DFT results

r2SCAN run on AlPt2Li (#139) finished: plasma frequency = 7.38 eV, rms Fermi velocity = 12.9 ×10⁵ m/s, resistivity times mean free path = 11.9 ×10⁻¹⁶ Ω m², lowest plasma frequency = 6.47 eV, highest plasma frequency = 8.92 eV, resistivity times mean free path along best axis = 7.69 ×10⁻¹⁶ Ω m²
r2SCAN run on cristobalite-type BAsO4 finished: electron mass (in the ab plane) = 0.71 m_e, electron mass (along c) = 0.62 m_e
r2SCAN run on SrAg5Zn2 (Immm) finished: absorption of a small sphere in water (400 to 700 nm) = 28 μm²/μm³, absorption of a small sphere in water (700 to 1350 nm) = 2.4 μm²/μm³
r2SCAN run on ZnMg4Ca5 (#123) finished: states at the Fermi level per eV per atom of its element (Ca 3d) = 0.79, states at the Fermi level per eV per atom of its element (Zn 3d) = 0.005
r2SCAN run on ZnPtNi (#38) finished: plasma frequency = 4.20 eV, rms Fermi velocity = 4.20 ×10⁵ m/s, resistivity times mean free path = 13.2 ×10⁻¹⁶ Ω m², lowest plasma frequency = 3.86 eV, highest plasma frequency = 4.64 eV, resistivity times mean free path along best axis = 11.5 ×10⁻¹⁶ Ω m²
r2SCAN run on LaScIr4 (F-43m) finished: elastic constant (C11) = 260 GPa, elastic constant (C12) = 177 GPa, elastic constant (C44) = 80.1 GPa
r2SCAN+rVV10 run on Ba3GeP4 (Pnma) finished: nearest neighbours (Ge–P) = 2.27 Å, nearest neighbours (P–P) = 2.27 Å, nearest neighbours (Ba–P) = 3.08 Å
r2SCAN run on ReLi8O6 (#148) finished: hole mass (in the ab plane) = 11 m_e, hole mass (along c) = 4.1 m_e
r2SCAN run on GaPt5Sc (#123) finished: interband ε2 (0.5 eV) = 21, interband ε2 (0.75 eV) = 30, interband ε2 (1 eV) = 29, interband ε2 (1.25 eV) = 21, interband ε2 (1.5 eV) = 22, interband ε2 (2 eV) = 32
r2SCAN run on Mg2YLa8 (#12) finished: nearest neighbours (La–Mg) = 3.32 Å, nearest neighbours (La–Y) = 3.50 Å
r2SCAN+rVV10 run on PtLa4Se2S (#10) finished: nearest neighbours (La–Pt) = 2.90 Å, nearest neighbours (La–S) = 2.95 Å, nearest neighbours (La–Se) = 3.05 Å
r2SCAN run on Sc3Zr2Zn3 (Immm) finished: absorption of a small sphere in water (400 to 700 nm) = 15 μm²/μm³, absorption of a small sphere in water (700 to 1350 nm) = 5.6 μm²/μm³
r2SCAN run on YCo2Zn10 (Fmmm) finished: site moments (Y) = 0.03 μB, site moments (Co) = 1.56 μB
r2SCAN run on Ga4La3Ge (#140) finished: colour CIELAB (L*) = 75, colour CIELAB (a*) = 1, colour CIELAB (b*) = -3, colour CIELAB (C*) = 3
r2SCAN run on AgRb2F6 (#139) finished: nearest neighbours (Ag–F) = 1.92 Å, nearest neighbours (Rb–F) = 2.96 Å
r2SCAN run on Ga12NiPr2 (#125) finished: energy of formation = -0.45 eV per atom